Simulation summary

formula, symmetry, system, theory, remark, result
tantalum monocarbide, Fm-3m, Fe in an interstitial position (Fe_i), optB86b-vdW on r²SCAN geometries, not checked against measurements, heat of solution of Fe from bulk iron 5.12 eV
additional molybdenum atom in the amorphous CaMgSi2O6 matrix, -, "charge +3, Fermi level at mid-gap, mean over cells' lowest sites", r2SCAN, not checked against measurements; a learned potential made the glass, insertion energy relative to bulk Mo 1.27 eV; solution energy with a gas-phase Mo atom as reference -4.35 eV